4H-carborundum (P6₃mc), substitutional vanadium on the Si site, 4H polytype, charge 0, spin 1/2, on the quasi-cubic site of Si, about Cs symmetry, nucleus: Si with 4 C at 1.87 to 1.90 Å, 3.07 Å from the atom with the most spin, mean of 2 alike
functional: r2SCAN on HSE06 geometries
remark: the isotropic part lacks core polarization
²⁹Si isotropic hyperfine coupling constant: -32.2 MHz
²⁹Si dipolar hyperfine coupling T (A∥ = a_iso + 2T): -1.65 MHz

diamond cubic Si (Fd-3m), interstitial Be, charge +1, spin 1/2, about D3d symmetry, nucleus: Si with 4 Si at 2.35 to 2.36 Å, 5.25 Å from the atom with the most spin, mean of 6 alike
functional: HSE06
remark: the isotropic part lacks core polarization
²⁹Si isotropic hyperfine coupling constant: -9.02 MHz
²⁹Si dipolar hyperfine coupling T (A∥ = a_iso + 2T): -0.31 MHz